Simulation summary

[r2SCAN meta-GGA] Co7MgSi16(110) (space group Fm-3m), spin-restricted: surface energy = 1.48 J/m2
[RPBE] In3HfMg2(001) (space group P4/mmm) (remark: on the Mg side of (001), next to Mg): RPBE energy barrier for dissociative chemisorption of H2(g) = 0.598 eV, RPBE transition-state energy for H2 dissociation = 0.60 eV, DFT-RPBE energy of side-by-side H2 dissociation products = -1.00 eV
[r2SCAN meta-GGA] SnSc3O(100) (space group P4/mbm): surface energy = 1.29 J/m2
[r2SCAN+rVV10] stannite-type ZnCu2GeSe4: calculated density = 5.62 g/cm^3, decomposition energy ΔE_d (compound minus competing phases) = 9 meV per atom, E_coh = 3.52 eV/atom [lab value: density = 5.54 g/cm³ (tetragonal stannite, calculated from X-ray cell)]